Q: What does r2SCAN meta-GGA give for an O atom (bonded to 1 Ga and 2 Zn; 1.82 Å from the defect) at interstitial H (charge -1; as a hydroxyl; nearest metals Ga at 2.3 Å, Ga at 2.3 Å, Zn at 2.4 Å, Zn at 2.5 Å and In at 3.2 Å) in amorphous InGaZnO4 (cooled at 270 K/ps) (remark: such values missed their lab check; a learned potential made the glass; metals trap two of the electrons, and in HSE06 such forms are almost never as stable as charge +1; includes a lasting rearrangement of the glass)?
A: The quadrupole coupling C_Q of ¹⁷O is 4.99 MHz and the field-gradient asymmetry η is 0.38.